otherwise H-covered Si(110), band of the twist of SiH2 bonded to Cl and Ge (one mode per cell) at the reacting site after the step SiH2Cl2(g) → SiH2Cl* + Cl* (at two bonded surface atoms (bare Ge and bare Ge)), 1.3 nm² cell; rev-vdW-DF2 (remark: the product may have lower forms); harmonic normal-mode frequency 663 cm⁻¹
monoclinic hafnium oxide, N_{i} center, charge +2, C1 symmetry, local vibrational mode: the 2nd highest of 2, an asymmetric O-N-O stretch; PBEsol at r2SCAN's lattice (remark: its lab check passed, but had no case like this); mode frequency (harmonic) 927 cm⁻¹